DFT results

DFT-PBE run on Ca2MnNbO6 (P21/c) finished: energy of formation = -2.6 eV/atom